DFT results

OFR2 predicts that W4BC (#13) (-1.5% biaxial strain parallel to (100)) has an average DOS within approximately ±0.4 eV of the Fermi level of 0.440 states/eV per atom.